* amorphous In-Ga-Zn oxide (In:Ga:Zn = 3:1:2), In atom (neighbours O at 2.07, 2.13, 2.17, 2.17, 2.46 and 2.61 Å; nearest metal In at 3.27 Å; 4.53 Å from the defect) at interstitial H (charge 0; as H on metal; nearest metals Zn at 1.7 Å, Zn at 1.8 Å, Zn at 3.0 Å, In at 3.6 Å and In at 3.7 Å): HSE06 on r2SCAN geometries (remark: a learned potential made the glass; the structure isn't a minimum in HSE06; this method's Ga and In couplings were 30 to 70% too small in two measured radicals; the isotropic part lacks core polarization; this form is never the stable one in HSE06) isotropic ¹¹⁵In hyperfine coupling -52.4 MHz, principal ¹¹⁵In hyperfine value (smallest in size) -50.4 MHz, principal ¹¹⁵In hyperfine value (middle in size) -53.0 MHz, principal ¹¹⁵In hyperfine value (largest in size) -53.7 MHz
* (1,5-cyclooctadiene)dimethylplatinum adsorbed on α-cristobalite SiO2(101) with 4.9 single silanols per nm², coverage 0.61 per nm², intact: rev-vdW-DF2//r2SCAN+rVV10 (remark: the same calculation in r2SCAN+rVV10 missed its lab check) adsorption energy (negative if bound) -0.82 eV
* wurtzite ZnO containing 25 at.% calcium relative to total cations, stress-free, one quasi-random Zn36Ca12O48 cell, lowest unconstrained path found for polarization reversal in 48 formula units: r2SCAN+rVV10 (remark: not checked against measurements) switching barrier 44.9 meV per formula unit
* substitutional Na on the Ta site in amorphous Ru37Ta37N26, mean over sites: PBEsol on r2SCAN geometries (remark: not checked against measurements; a learned potential made the glass; some hops end in hardly any well; only 2 sites gave a value; sites were chosen for an easy hop of the host's atom) barrier to hop into a neighbouring Ta vacancy 0.47 eV, activation energy of the vacancy hop relative to Ta's own (barrier difference less binding) -0.78 eV